Ti₃MnIr₂ (space group P4/mmm) / r2SCAN / mean Bader basin volume (Ti) 9.1 Å³ / mean Bader basin volume (Mn) 15.8 Å³ / mean Bader basin volume (Ir) 21.0 Å³
CdPb₂O₂At₂ (space group C2/m) / r²SCAN+rVV10 / mean Bader basin volume (Cd) 17.4 Å³ / mean Bader basin volume (Pb) 25.2 Å³ / mean Bader basin volume (O) 14.3 Å³ / mean Bader basin volume (At) 44.4 Å³
CaMg₃Si₄O₁₂ (space group C2) / r2SCAN / mean Bader basin volume (Ca) 11.2 Å³ / mean Bader basin volume (Mg) 4.9 Å³ / mean Bader basin volume (Si) 2.8 Å³ / mean Bader basin volume (O) 15.0 Å³
Zr₂CuAl₃ (space group R3̄m) / r2SCAN / mean Bader basin volume (Zr) 16.9 Å³ / mean Bader basin volume (Cu) 20.0 Å³ / mean Bader basin volume (Al) 15.9 Å³
LaYAg₂Sn₂ (space group P3m1) / r2SCAN / mean Bader basin volume (La) 24.0 Å³ / mean Bader basin volume (Y) 17.0 Å³ / mean Bader basin volume (Ag) 24.6 Å³ / mean Bader basin volume (Sn) 30.8 Å³
La₅GeBi₂ (space group Pnma) / r²SCAN+rVV10 / mean Bader basin volume (La) 27.9 Å³ / mean Bader basin volume (Ge) 35.1 Å³ / mean Bader basin volume (Bi) 43.6 Å³
Sc2RuGa (space group P4/mmm) / r2SCAN / mean Bader basin volume (Sc) 10.8 Å³ / mean Bader basin volume (Ru) 24.6 Å³ / mean Bader basin volume (Ga) 23.8 Å³
C₁₂H₁₃Cl₃N₄O (space group P1̄) / r²SCAN+rVV10 / mean Bader basin volume (C) 9.4 Å³ / mean Bader basin volume (H) 5.9 Å³ / mean Bader basin volume (O) 17.2 Å³ / mean Bader basin volume (N) 12.6 Å³ / mean Bader basin volume (Cl) 29.7 Å³
RbDyO₂ (space group R3̄m) / r2SCAN / mean Bader basin volume (Rb) 22.9 Å³ / mean Bader basin volume (Dy) 13.9 Å³ / mean Bader basin volume (O) 15.7 Å³
Cs₂KIrF₆ (space group Fm3̄m) / r2SCAN / mean Bader basin volume (Cs) 34.0 Å³ / mean Bader basin volume (K) 17.6 Å³ / mean Bader basin volume (Ir) 13.6 Å³ / mean Bader basin volume (F) 14.9 Å³
BaAg₂SnTe₃S (space group P1) / r²SCAN+rVV10 / mean Bader basin volume (Ag) 23.0 Å³ / mean Bader basin volume (Ba) 28.9 Å³ / mean Bader basin volume (Sn) 22.1 Å³ / mean Bader basin volume (Te) 40.9 Å³ / mean Bader basin volume (S) 29.7 Å³
ZrTiCSb (space group P3̄m1) / r2SCAN / mean Bader basin volume (Zr) 13.6 Å³ / mean Bader basin volume (Ti) 9.9 Å³ / mean Bader basin volume (C) 14.8 Å³ / mean Bader basin volume (Sb) 27.4 Å³